First-principles data

Compound	Symmetry	Case	Theory	b* (yellowness/blueness)	Metric chroma (C*)	α_sol (flat surface) [%]	Visible light transmittance of a film 10 nm thick [%]	Energy width of the hyperbolic regime [eV]	Reflectance contrast between polarisations at 260 nm [points]
MgHgIn	I4mm, no. 107	wavelength: 260, thickness: 10	DFT-r2SCAN	2	2	11	19	0.00	0